Computed values

Task: estimate the r²SCAN+rVV10 result for NaAuI2 (P-42m).
Answer: volume 37.6 Å³ per atom

Q: What does r²SCAN give for TiFe2Ir (F-43m)?
A: The volume is 13.4 Å³ per atom.